First-principles data

formula, system, theory, remark, quadrupole coupling C_Q of ¹⁷O [MHz]
low-density non-crystalline InGaZnO₄ (mass density 5.24 g/cm³), "O atom (bonded to 3 In and 1 Ga; 3.12 Å from the defect) at an O vacancy (charge +2; the missing O was bonded to 1 In, 1 Ga and 1 Zn; nearest metals In at 2.5 Å, Zn at 2.7 Å, Ga at 2.8 Å, Zn at 3.0 Å and In at 3.1 Å)", LAK on r2SCAN geometries, such values missed their lab check; a learned potential made the glass, -4.13